First-principles data

wurtzite AlN with B on 16.7% of the cation sites and Lu on 16.7% of the cation sites, stress-free, one quasi-random Al32B8Lu8N48 cell, single domain
functional: r2SCAN
remark: the same calculation in r2SCAN+rVV10 missed its lab check
piezoelectric charge coefficient (d33): 9.2 pm/V
piezoelectric charge coefficient (d31): -3.8 pm/V
piezoelectric charge coefficient (d15): -2.0 pm/V
clamped-film piezoelectric coefficient d33,f along c: 5.97 pm/V